* HfGe3O8 in #2, P-1 configuration, 46% heteroatomic pairs: optB86b-vdW (remark: doubtful: it includes the strain energy of another functional's geometry) energy relative to the ordered P2 structure -0.677 meV atom⁻¹
* In2AlGaP2As2 in P1: DFT-r2SCAN energy relative to the ordered P2 structure 6.027 meV atom⁻¹